First-principles data

According to DD-r2SCANH, KPb2F5 (space group I4/mmm) has a calculated band gap of 6.57 eV.

According to GW (G₀W₀@HSE06), ZnTe (space group P6422) has a calculated band gap of 1.52 eV. When ZnTe (F-43m) is measured, the band gap is 2.26 eV (bulk).

At the DD-r2SCANH level, Nb2O5 (space group C2/m) (+2.25% shear strain between [100] and [010]) shows a calculated band gap of 5.09 eV. As measured, Nb2O5 (phase not stated) has a band gap of 3.4 eV (n-type).

According to revPBE0, InKS2 (space group No. 33) ((100) plane strained biaxially by -1%) has a calculated band gap of 3.98 eV.

At the optPBE-vdW level, kesterite-type ZnCu2GeTe4 (+1.5% [001] uniaxial strain, lateral dimensions fixed) shows a calculated band gap of 0.00 eV.

At the HSE06+D3 level, C8H6N2O2S4 (space group No. 2) (at 2 GPa) shows a calculated band gap of 1.69 eV.

According to PBEsol+DMFT, La2Pd2Au3 (space group C2/m) (+1.5% biaxial strain in the (010) plane, other dimensions held) has a calculated band gap of 0.00 eV.

According to DFT (PBEsol), Ni3In3Co4 (space group No. 156) (using the Co4Pd3Ni3 cell parameters) has a calculated band gap of 0.00 eV.

At the DD-r2SCANH level, CSe2 (space group No. 60) shows a calculated band gap of 4.23 eV.

According to MS-PBEl, CrIr5 (space group Cmmm) (spins up-up-down) has a calculated band gap of 0.00 eV.

According to DFT (PBEsol), AlGaAsSb (space group No. 156) (using the GaAlPSb cell parameters) has a calculated band gap of 0.00 eV.

At the PBEsol+DMFT level, Fe2BC (space group No. 187) shows a calculated band gap of 0.00 eV.

According to sX-LDA, GeHfO3 (space group P4mm) has a calculated band gap of 2.16 eV.

At the r2SCAN+SOC level, TaHf4C5 (space group No. 87) shows a calculated band gap of 0.00 eV.

At the DD-RSH-CAM level, AlInSe3 (space group No. 36) (under biaxial strain of +3% in the (010) plane, other dimensions fixed) shows a calculated band gap of 2.13 eV.

According to HSE06+D3(BJ), Re2Mo2S5TeSe2 (space group No. 6) has a calculated band gap of 0.00 eV.

At the HSE06 hybrid DFT level, Y3N2 (space group No. 166) shows a calculated band gap of 0.00 eV.

According to HSE06 hybrid DFT, FeMgLiO3 (space group No. 44) (+1.5% [001] uniaxial strain) has a calculated band gap of 3.45 eV.

At the PBE0 level, Zn8S5Se2Te (space group No. 156) ((0001) plane strained biaxially by +1.5%) shows a calculated band gap of 1.92 eV.

According to r2SCAN+SOC, ThCr2Si2-type Co2NpSi2 (remark: not the ground state) has a calculated band gap of 0.00 eV.

At the r2SCAN meta-GGA level, SnIn2AgAu2 (space group No. 160) ((0001) plane strained biaxially by -2.4%) shows a calculated band gap of 0.00 eV.

According to HSE06 hybrid DFT, tetragonal TiZn2O4 has a calculated band gap of 4.12 eV. When TiZn2O4 (cubic inverse spinel, Fd-3m) is measured, the optical gap is 3.56 eV (direct Tauc plot, phase assigned within multiphase powder, diffuse reflectance Tauc plot).

At the HSE06 hybrid DFT level, SbPbF7 (space group No. 2) (at 4 GPa) shows a calculated band gap of 5.29 eV.

According to HSE06 hybrid DFT, PdRu7Ge4 (space group P-3m1) has a calculated band gap of 0.00 eV.